Simulation summary

[r2SCAN+U] CrF2 (chromium(II) fluoride) (space group Pbca): net moment = 1.33 μB/atom
[r2SCAN meta-GGA] Y2Hf3O9 (space group P-1) (remark: without LO-TO splitting): top optical phonon = 799 cm-1